At the rev-vdW-DF2 level, ZrTiN2 [P4mm] shows a density of states N(E) averaged over approximately E_F ± 0.4 eV of 0.409 states/eV per atom.
According to HSE06, a (001)-oriented surface of Ca2PN3 [Cmce, orthorhombic] (11.2 Å slab) has a mean distance to the closest neighbouring atom of 1.876 Å, a film thickness measured between the outermost atomic centers of 10.09 Å and a min. internuclear distance of 1.592 Å.
At the SCAN level, ordered Ge0.7Si0.3 [Cm, monoclinic] shows a theoretical maximum bandgap in the neighbourhood of the Fermi energy of 0.638 eV and a theoretical energy separation between the highest filled and lowest empty states of 0.638 eV.
At the r²SCAN+SOC level, a neutral Al vacancy in La6Al2O [Fm-3m] (36-atom cell) shows a density of states N(E) averaged over approximately E_F ± 0.4 eV of 1.072 states/eV per atom.
At the PET-OMat-S (machine-learned potential) level, BaNiSn [P2_13, cubic] (remark: without LO-TO splitting) shows a highest optical phonon frequency at Γ of 214 1/cm.
At the HISS level, a neutral S-on-Se antisite defect (next to 2 Hf and 1 Zr) in a sheet of Hf2ZrS2Se4 (27-atom supercell) shows an EA of 4.88 eV.
At the SCAN+rVV10 level, IrAu2Zn5 [Fmmm, orthorhombic] shows a density of states N(E) averaged over approximately E_F ± 0.4 eV of 0.258 states/eV per atom.
According to BEEF-vdW, a (110)-oriented surface of ordered In0.5Ga0.5Bi [I-42d, tetragonal] (6.9 Å slab) has an ionization energy of 4.41 eV.